Computed values

With CCSD(T)//ωB97X-D3(BJ), we obtain for the gas-phase dissociative electron attachment e⁻ + Al(MeCp)Me → Al(MeCp) + CH3⁻ (remark: not checked against measurements) a thermodynamic energy threshold E_thr at 0 K of 0.95 eV.
Calculations on the reaction Si-CH3 + HF → Si-F + CH4 of one molecule with one Si-CH3 bond in amorphous hydrogenated silicon carbonitride (a-SiCN:H) containing 39 at.% hydrogen (Si₃₆N₂₂C₂₈H₅₄ model) (lowest found in a search over such bonds) with r2SCAN+rVV10 (remark: barely checked against measurements; the glass is a bond-switching model; probably about 0.2 eV too low, to judge by coupled cluster on molecules) yield a barrier height ΔE‡ relative to the infinitely separated molecule and glass of 1.01 eV.
With HSE06+D3(BJ)//r2SCAN+rVV10, we obtain for a single Mg adatom on a WSe₂ monolayer (unreacted with the surface) (remark: the same calculation in r2SCAN+rVV10 missed its lab check; the program warned about an electronic state) an adsorption energy relative to the isolated gas-phase atom (positive = exothermic) of 0.41 eV.
With r2SCAN-D4//ωB97X-D3(BJ), we obtain for gaseous RhI⁻ (doublet, anion of: rhodium monoiodide) a change in electronic energy from doublet to quartet of 0.11 eV.
With PBE0-D3(BJ)//ωB97X-D3(BJ), we obtain for gaseous TaMeCl (name: chloro(methyl)tantalum) (remark: not checked against measurements; a ground state's spin is unsure) an IP_vert of 7.39 eV, an IP_ad of 6.98 eV, an EA (vertical) of 0.92 eV, an electron affinity (adiabatic) of 0.99 eV and an anion VDE of 1.18 eV.
With HSE06 (relaxed in HSE06), we obtain for interstitial H in amorphous In-Zn-O with an In/Zn atomic ratio of 2/1 (remark: a learned potential made the glass; not checked against measurements; in r2SCAN it would probably ionise first at some sites; a larger cell would probably lower r2SCAN's barrier at some sites) a standard deviation among sites of the lowest barrier to a single H jump between cations, q = -1 of 0.43 eV.
With r2SCAN with semicore states, we obtain for an O atom (bonded to 2 Ga and 1 Zn at 1.81 to 1.92 Å) in amorphous InGaZnO4 of low density (5.24 g/cm³) (defect-free, quenched sample 5) (remark: such values missed their lab check; a learned potential made the glass) a ¹⁷O quadrupole coupling constant (C_Q) of 5.62 MHz.
With DD-PBE0 + transition-state theory with r2SCAN prefactors, we obtain for an O vacancy holding two H in amorphous Ga-Zn oxide (Ga:Zn = 2:1) (mean over sites) (remark: a learned potential made the glass; not checked against measurements) a log₁₀(k/s⁻¹), 2 M–H → H₂ via the lowest barrier, charge state 0, 100 °C of -6.1, a log₁₀(k/s⁻¹), 2 M–H → H₂ via the lowest barrier, charge state 0, 250 °C of -0.6 and a log₁₀(k/s⁻¹), 2 M–H → H₂ via the lowest barrier, charge state 0, 400 °C of 2.4.
Calculations on the etch step (*O)3Si(OH) + HF(g) → (*O)2SiF(OH) + *OH (HF breaking the Si-O back bond, with a neighbouring group of the surface as the proton's relay) on amorphous SiO2 with 1.4 free OH per nm² (at the Si that starts bonded to O at 1.62, O at 1.63, O at 1.65 and O at 1.66 Å, whose 1.63 Å bond breaks, 1.45 nm² cell) with rev-vdW-DF2//r2SCAN+rVV10 (remark: not checked against measurements; one patch of a glass that a learned potential made; one site of one small amorphous model; the surface is metastable, as it has a lower form) yield a binding energy of the reactant to the surface (negative if bound) of -0.38 eV.
With transition-state theory on rev-vdW-DF2 on r2SCAN+rVV10 geometries, we obtain for one NH3 molecule in amorphous SiBCN with 8% H (modelled as Si28B24N54C8H10) (remark: not checked against measurements; the glass is a bond-switching model; for the intact gas, which may also react with the glass; uncertain by an order of magnitude or more; a real film may be far more permeable; in some cells the gas only turns or shifts at the saddle, or the barrier is only a lower bound for its path, or a lower path may be missing, or counted from a lower form of the glass) a 5-cell median of log₁₀ permeability at 200 °C in the dilute limit, with permeability in mol·m/(m²·s·Pa) of -24.2 and a 5-cell median of log₁₀ permeability at 400 °C in the dilute limit, with permeability in mol·m/(m²·s·Pa) of -21.6.
With HSE06 on r2SCAN geometries, we obtain for an O atom (bonded to 2 In and 1 Ga; 3.64 Å from the defect) at interstitial H (charge +1; as a hydroxyl; nearest metals Zn at 2.4 Å, In at 2.6 Å, In at 2.7 Å, Zn at 2.8 Å and Ga at 2.9 Å) in amorphous multicomponent oxide with In, Ga and Zn cations in a mole ratio of 2:2:1 (remark: such values missed their lab check; a learned potential made the glass) a ¹⁷O quadrupole coupling constant (C_Q) of 4.08 MHz.
Calculations on a Ru atom occupying a vanadium lattice site in V₂N (space group No. 162) (rich limits set by the pure elements or spontaneous vacancies, ignoring other compounds) with DFT (r2SCAN) (remark: not checked against measurements) yield a dissolution energy of Ru from bulk Ru (V-rich) of 2.11 eV and a dissolution energy of Ru from bulk Ru (N-rich) of 0.47 eV.